According to rev-vdW-DF2//r²SCAN+rVV10, the reaction SiH3Cl(g) → SiH2Cl* + H* (dissociative adsorption) at two top atoms that surface each other across a trough (bare Si and bare Si) on H-covered Si(110) surface, apart from the reacting sites (surface supercell of 1.25 nm²) (remark: not checked against measurements) has an E_ads before reaction (negative = bound) of -0.25 eV and a reaction energy ΔE, separated reactants → product of -2.41 eV.
At the DFT (r2SCAN) level, an O atom (bonded to 1 In, 1 Ga and 1 Zn; 3.26 Å from the defect) at an O vacancy (charge +2; the missing O was bonded to 2 In and 2 Zn; nearest metals Zn at 2.0 Å, In at 2.2 Å, In at 2.5 Å, Zn at 2.6 Å and Ga at 3.1 Å) in am-InGaZnO4 (remark: such values missed their lab check; a learned potential made the glass; includes a lasting rearrangement of the glass) shows a ¹⁷O quadrupole coupling constant (C_Q) of 5.84 MHz and a η (EFG) of 0.32.
At the r²SCAN+rVV10 level, yttrium-doped wurtzite AlN (33.3% of cation sites) ((0001) growth plane, -1% biaxial strain, one quasi-random Al32Y16N48 simulation cell, free of domain walls) (remark: not checked against measurements) shows an elastic constant C11 of 259 GPa, an elastic constant C12 of 138 GPa, an elastic constant C13 of 127 GPa, an elastic constant C33 of 240 GPa and an elastic constant C44 of 68 GPa.
At the r²SCAN-D4//ωB97X-D3(BJ) level, a gas-phase ligand-exchange intermediate (reactants TiCl4 + Al(C2H5)3, products Ti(C2H5)Cl3 + Al(C2H5)2Cl) (in the singlet state, with the new bonds and those yet to be cleaved) (remark: not checked against measurements) shows an enthalpy relative to the separated reactants at 298 K of -48.7 kJ mol⁻¹.
At the r²SCAN on r²SCAN+rVV10 geometries level, a surface Ru atom (bonded to H, O and 9 Ru; 1.2 Å below the adsorbate-free surface's top heavy atom) beside reacted PhSH (split into C6H5S (on O and Ru) and H (on Ru)) on Ru(0001) surface with a 1/4 ML p(2×2) oxygen adlayer in hcp hollow sites (adsorbate coverage of 0.99 per nm²) (remark: other products may be lower) shows a net Bader charge of the ruthenium atom in the ground state of 0.31 e and a final-state Bader charge of Ru, including the core-hole charge of -0.02 e.
According to r²SCAN with semicore states, an O atom (bonded to 2 In and 2 Zn at 2.00 to 2.25 Å) in amorphous indium-zinc oxide (1:1 In:Zn) (pristine structure from quench run 4) (remark: such values missed their lab check; a learned potential made the glass) has a ¹⁷O quadrupole coupling constant (C_Q) of -1.08 MHz.
At the RPBE on rescaled r²SCAN geometries level, an extra N atom in amorphous Ti42Si8N50 (in one cell, at the highest saddle of the easiest endless path, with nearby atoms N 1.39, Ti 2.02, Ti 2.02, Ti 2.13, Ti 2.17 Å away, without zero-point energy) (remark: not checked against measurements; the glass itself settled at a site, which makes this unsure; a most stable site has a host atom moved to another place, and a lower one may have been missed; exchange with the host's own atoms wasn't searched, and may be easier; for H in metallic glasses such barriers are mostly above the measured ones; a learned potential made the glass) shows an E_a for diffusion of 3.23 eV.
According to LAK + Boltzmann transport with a constant mean free path, Sc3RhC4 (Immm) (r2SCAN structure, axes a < b < c) (remark: the same calculation in r2SCAN missed its lab check; the lattice has imaginary phonons at 295 K in one or more functionals; a component's sign depends on the scattering that is assumed; so anisotropic that a polycrystal's value can lie far from the mean) has a weak-field ordinary Hall coefficient at 295 K with the magnetic field along the a axis of -3.55 ×10⁻¹⁰ m³/C, a normal Hall coefficient at 295 K (low field along b, negative for n-type conduction) of 6.75 ×10⁻¹⁰ m³/C, a R_H (ordinary, B → 0, B ∥ c, T = 295 K, negative if electron-like) of 3.05 ×10⁻¹⁰ m³/C and a direction-averaged ordinary low-field Hall coefficient R_H at 295 K (negative for electrons) of 2.08 ×10⁻¹⁰ m³/C.